| Formula | Method | Work of separation [J m-2] | Shortest interatomic distance across the interface [Å] | Contact potential difference (CPD) [eV] |
|---|---|---|---|---|
| monoclinic Ni3Sn4(20-1)/β-MoTe2(001) interface | r2SCAN+rVV10 | 0.75 | 2.54 | -0.31 |